| Crystal | Symmetry | Case | Method | Remark | Result |
|---|---|---|---|---|---|
| Cd4MnPd5 | P4/mmm | - | SevenNet-l3i5 (machine-learned potential) | not the ground state | bulk elastic modulus 110 GPa |
| Hg6S5Te | R3 | - | r2SCAN | doubtful | ΔH_f -0.18 eV per atom |
| V5CoSi2 | P-4m2 | - | LDA | - | computed E_g 0.00 eV |
| AlNF | C2/m | on the lattice of InNF | sX-LDA | doubtful: it relaxed to a cell whose proportions differ from the given one's by over 8% | electron effective mass m* 0.56 m_0 |
| W6Si3C2N | P2 | +0.5% biaxial strain in the (001) plane | LDA | - | N(E) within ~0.4 eV of E_F 0.480 states/eV per atom |
| AgCu2GaTe4 | Amm2 | - | PBEsol | - | volume per atom 26.8 Å3/atom |
| LiTiPb2O6 | R3 | - | PBEsol | - | lowest optical phonon frequency at Γ (imaginary shown as negative) 105.4 cm⁻¹ |
| TiV2Mo | Immm | - | PBEsol | - | bulk elastic modulus 186 GPa |